{"compound": "intermetallic Sr₂In₃Bi₂(100) slab", "space_group": "C2/m", "system": "5.6 Å film", "method": "r²SCAN", "remark": "doubtful", "vacuum work function [eV]": 3.36}
{"compound": "V6MoAl", "space_group": "Pm-3", "system": "neutral Mo vacancy, 32-atom cell, from the pure elements", "method": "HSE", "remark": "doubtful: it includes the strain energy of another functional's geometry", "E_form [eV]": 3.09}
{"compound": "O1 P2 S3 Sc6", "space_group": "P1̄", "method": "vdW-DF3-opt2", "N(E) within ~0.4 eV of E_F [states/eV per atom]": 0.409}
{"compound": "Sr2As", "space_group": "I4/mmm", "system": "neutral Sr vacancy (8-fold site), 30-atom cell, As-rich", "method": "LDA", "remark": "doubtful: it includes the strain energy of another functional's geometry", "E_form [eV]": -1.19}
{"compound": "Ge1 Sc1 Te1(100) slab", "space_group": "P4/nmm", "system": "17.2 Å film", "method": "r2SCAN+SOC", "N(E) within ~0.2 eV of E_F [states/eV per atom]": 0.442}
{"compound": "BaPt2InSn", "space_group": "P21/m", "method": "GGA-PBEsol", "N(E) within ~0.2 eV of E_F [states/eV per atom]": 0.586, "G_VRH [GPa]": 18.48, "Young's modulus (Voigt–Reuss–Hill average) [GPa]": 51.88, "ν (Hill average)": 0.404, "longitudinal sound speed in the polycrystalline material [km/s]": 3.281, "S-wave velocity of the polycrystalline material [km/s]": 1.318}
{"compound": "InBi (indium bismuthide)", "space_group": "P4/nmm", "system": "Ru-on-In substitution (Ru_In), 1 in 16", "method": "GGA-PBEsol", "remark": "doubtful", "energy of substitution [eV]": 1.30}
{"compound": "Cl2 Cr1 H4 O2", "space_group": "C2/m", "system": "F-on-O substitution (F_O), 1 in 6", "method": "GGA-PBEsol", "remark": "not the ground state; doubtful: the cell's symmetry or starting geometry may have kept it from a lower structure", "unit-cell parameter a [Å]": 9.463, "lattice constant b [Å]": 8.136, "c [Å]": 3.930, "avg. dopant–NN distance (2 neighbors) [Å]": 1.254, "atomic volume change ΔΩ/Ω_0 [%]": 10.11}
{"compound": "intermetallic CaLaZnIn", "system": "thin film exposing the (110) face, about 8 Å thick, with Eu for the outermost Ca", "method": "HSE", "vacuum work function [eV]": 3.29}
{"compound": "BaGa₂Ge₂ (barium gallium germanide)", "space_group": "P3̄m1", "method": "LDA", "remark": "doubtful: it includes the strain energy of another functional's geometry", "enthalpy of formation [eV/atom]": -0.40}
{"compound": "ordered SrS₀.₂Se₀.₈", "space_group": "I4/mmm", "method": "r²SCAN", "remark": "doubtful", "m_e* [mₑ]": 0.40}
{"compound": "Cr2Pd2Ag3Au", "space_group": "Fmmm", "method": "LDA", "N(E) within ~0.4 eV of E_F [states/eV per atom]": 0.649, "spin polarization near the Fermi level [%]": 74.52, "maximum spin magnetic moment on a single atom [Bohr magnetons]": 3.629}